formula	symmetry	case	theory	remark	isotropic hyperfine coupling constant of ¹⁷⁷Hf [MHz]	dipolar ¹⁷⁷Hf hyperfine coupling constant T (A∥ = a_iso + 2T) [MHz]
monoclinic HfO2	P21/c	F on O's site next to La on Hf's site, charge +1, spin 1/2, on the O site with 3 Hf at a mean 2.08 Å, about C1 symmetry, nucleus: Hf with 7 O at 2.03 to 2.23 Å, 3.11 Å from the atom with the most spin	DD-PBE0 on HSE06 geometries	the isotropic part lacks core polarization	-7.26	-0.33